1. Co2NiAl (space group P4/mmm, #123): HSE06 hybrid DFT calculated band gap 0.0 eV